Compound	Space group	Case	Method	a [Å]	Unit cell dimension c [Å]	Doped-site bond distance d_avg, averaged over the 12 nearest neighbours [Å]	Relative change in volume per atom [%]
F6 K2 Mg1 Zn1	I4/mmm, tetragonal	Cs-on-K substitution (Cs_K), 1 in every 6 substituted	DFT-PBE	5.829	8.237	2.967	2.342